Q: What does r²SCAN give for AgCu5 in R32?
A: The phonon-limited resistivity at 300 K is 3.0 μΩ cm.

Task: estimate the PBEsol result for Ta2Pd in I4/mcm (at the lattice parameters of Ta2Ni).
Answer: phonon-limited resistivity at 300 K 54.8 μΩ cm